compound & system & method & remark & quadrupole coupling C_Q of ¹⁷O [MHz] \\
\hline
low-density non-crystalline InGaZnO$_4$ (mass density 4.75 g/cm³) & O atom (bonded to 2 In and 2 Zn at 2.06 to 2.16 Å), defect-free, melt-quenched sample 8 & HSE06 on r2SCAN geometries & such values missed their lab check; a learned potential made the glass; the sign means little, as η is near 1 & -3.21 \\